First-principles data

Within DFT (LDA), In2Al2SbAs3 (P-4m2) (+1.5% uniaxial strain along [001]) is found to have a strain energy of 1.029 meV atom⁻¹ and an axial stress under uniaxial loading (tensile positive) of 0.846 GPa.